DFT results

AuCd (Pm-3m), on the lattice of AuZn | GGA-PBEsol | electronic density of states near the Fermi level (within about 0.2 eV): 0.219 states/eV per atom
Tl3NbSe4 (I-43m) | GGA-PBE | volume per atom: 32.5 Å³ per atom
Ge$_3$Si$_7$ (Cm), uniaxial [100] strain of +2.4% | GGA-PBE | lattice parameter a: 20.90 Å | length of lattice vector b: 3.925 Å | unit-cell parameter c: 5.519 Å | mass per unit volume: 3.164 g/cm3 | average nearest-neighbor distance: 2.400 Å | smallest first-neighbour distance of silicon: 2.381 Å
MoReTe4 (P-6m2), at 6 GPa | optB88-vdW | electronic density of states near the Fermi level (within about 0.2 eV): 0.608 states/eV per atom
BiGe$_2$SbTe$_5$ (Cm) | GGA-PBEsol | E$_{form}$: -0.08 eV atom⁻¹
HgSeSnTe (Pm) | DFT-LDA (remark: doubtful) | electronic density of states near the Fermi level (within about 0.2 eV): 0.369 states/eV per atom | average band velocity magnitude at E$_F$: 6.270 10⁵ m/s
hafnium titanate (I-4m2) | DFT-LDA (remark: doubtful) | lowest zone-centre optic mode frequency (negative when imaginary): -46.31 cm⁻¹
WMoS4 (P-6m2), +3% biaxial strain in the (0001) plane, other dimensions held | DFT-LDA | E(ε) − E(0): 27.21 meV atom⁻¹ | half-trace of the in-plane stress tensor (compression negative): 8.340 GPa